Formula, Symmetry, Method, Result
La6In2O, Fm-3m, r²SCAN, n(La 5d) per atom summed over filled states 2.1; centroid of the occupied La 5d PDOS (EF = 0) -1.36 eV; n(La 4f) per atom summed over filled states 0.1; centroid of the occupied La 4f PDOS (EF = 0) -1.31 eV; n(In 5s) per atom summed over filled states 1.2; centroid of the occupied In 5s PDOS (EF = 0) -5.29 eV
Pd5Al2Ge, Pbam, r²SCAN, n(Ge 4p) per atom summed over filled states 2.7; centroid of the occupied Ge 4p PDOS (EF = 0) -4.62 eV
Y2Pd6B, R-3m, r²SCAN, n(Y 4d) per atom summed over filled states 1.9; centroid of the occupied Y 4d PDOS (EF = 0) -3.61 eV; n(Pd 4d) per atom summed over filled states 9.3; centroid of the occupied Pd 4d PDOS (EF = 0) -3.78 eV; n(B 2p) per atom summed over filled states 2.5; centroid of the occupied B 2p PDOS (EF = 0) -4.74 eV
Ca3Ni2Si4, C2/m, r²SCAN, n(Ni 3d) per atom summed over filled states 9.0; centroid of the occupied Ni 3d PDOS (EF = 0) -2.34 eV; n(Si 3p) per atom summed over filled states 3.4; centroid of the occupied Si 3p PDOS (EF = 0) -3.12 eV
Ag2NpO4, C2/m, r2SCAN+U, n(O 2p) per atom summed over filled states 4.6; occupied O 2p band center relative to the valence band maximum -3.24 eV
Na3OsO5, P3_121, r²SCAN, n(Os 5d) per atom summed over filled states 4.8; occupied Os 5d band center relative to the valence band maximum -6.72 eV; n(O 2p) per atom summed over filled states 4.9; occupied O 2p band center relative to the valence band maximum -3.86 eV
MnCo5Ga6, Immm, r²SCAN, n(Mn 3d) per atom summed over filled states 5.7; centroid of the occupied Mn 3d PDOS (EF = 0) -3.01 eV; n(Co 3d) per atom summed over filled states 8.0; centroid of the occupied Co 3d PDOS (EF = 0) -1.89 eV; n(Ga 4s) per atom summed over filled states 1.1; centroid of the occupied Ga 4s PDOS (EF = 0) -7.83 eV
Na4AgF5, Immm, r²SCAN, n(Ag 4d) per atom summed over filled states 9.9; occupied Ag 4d band center relative to the valence band maximum -1.54 eV; n(F 2p) per atom summed over filled states 5.8; occupied F 2p band center relative to the valence band maximum -3.71 eV